DFT-r2SCAN run on InGaZnO₄ quenched into the amorphous state at 270 K ps⁻¹, O atom (bonded to 2 In and 1 Ga; 3.29 Å from the defect) at an O vacancy (charge 0; the missing O was bonded to 2 Ga and 1 Zn; nearest metals Zn at 1.6 Å, Ga at 1.8 Å, Ga at 1.8 Å, Zn at 3.2 Å and In at 3.4 Å) (remark: such values missed their lab check; a learned potential made the glass) finished: quadrupole coupling C_Q of ¹⁷O = 4.44 MHz, field-gradient asymmetry η = 0.45
r²SCAN+rVV10 run on Co(CO)₃(NO) on hydroxylated α-quartz SiO₂(0001) with 9.7 geminal (Q2) silanols per nm², associative (non-dissociative) adsorption at 0.70 nm⁻² finished: deformation energy of the surface = 0.02 eV, deformation energy of the adsorbate = 0.01 eV, interaction energy of the deformed adsorbate and surface = -0.54 eV, nonlocal dispersion term of the adsorption energy = -0.32 eV
r²SCAN+rVV10 run on bare Ru(0001), tetrakis(dimethylamido)hafnium adsorbed on a full inhibitor layer of isopropanol (bound by iPrOH → C3H7O* + ½ H2; 3.8 per nm²), 1.57 nm² cell (remark: not checked against measurements) finished: molecular adsorption energy (negative if bound) = -0.64 eV